First-principles data

Crystal	Space group	Case	Theory	Remark	Result
Y3BiSe4	Pm-3m	-	DFT-PBEsol	-	formation energy from the elements -1.36 eV per atom
orthorhombic Sn3Se2Te(100) slab	Immm, No. 71	d_slab = 4.4 Å	DFT (LDA)	-	IP 4.68 eV
cubic YO	Fm-3m, No. 225	-	SevenNet-0 (machine-learned potential)	-	formation energy from the elements -2.82 eV per atom
LaCuO2	-	(11-20) thin film, thickness t ≈ 8 Å	HSEsol	-	calculated minimum direct energy gap 3.622 eV
monoclinic Hf2TaS2Se4	Cm, No. 8	-	PET-OMat-S (machine-learned potential)	doubtful: it includes the strain energy of another functional's geometry	formation energy from the elements -1.19 eV per atom
trigonal Cd3Mg3SSe5	P3m1, No. 156	P replacing Se (P_Se) (site 2 of 5), 1-in-20 replacement	r2SCAN+D3(BJ)-ATM	doubtful: the moment doesn't fit the electron count, so bands are partly filled on this k-mesh	net spin magnetization integrated over the cell 0.778 μB; highest spin magnetic moment among all atomic sites 0.219 μB
trigonal GaAlAsSb(11-20) slab	P3m1, No. 156	d_slab = 4.1 Å	DFT-PBE	doubtful: it includes the strain energy of another functional's geometry	surface formation energy 0.41 J m-2
CsCl-type CoAl(110) slab	-	d_slab = 10.1 Å	DFT-PBE	-	surface formation energy 2.15 J m-2
tetragonal ordered Ti0.5Zr0.5N(110) slab	P4/mmm, No. 123	d_slab = 8.8 Å	r2SCAN+SOC	doubtful	electron work function 2.13 eV
A-type Y2O3	P-3m1	(11-20) surface, 3.6 Å film	DFT (LDA)	-	IP 4.85 eV
rhombohedral PbSnTe3(11-20) slab	R3m, No. 160	d_slab = 6.5 Å	DFT-PBE	-	IP 4.74 eV
trigonal La2O2Se	P-3m1, No. 164	Hf replacing La (Hf_La), 1-in-12 replacement	PET-OMat-S (machine-learned potential)	-	substitution energy 1.71 eV